DFT results

Task: estimate the r²SCAN result for Y3Ru2Au (P4/mmm) (+3% uniaxial strain along [100], other dimensions held).
Answer: DOS within ~0.2 eV of EF 0.525 states/eV per atom, strain energy 10.36 meV/atom and σ (uniaxial, tension positive) 5.175 GPa

Q: What does vdW-DF2 give for tetragonal BrCl₅Cs₂Ge (I4mm) (+1.6% uniaxial strain along [110])?
A: The cell volume per atom is 32.7 Å^3/atom.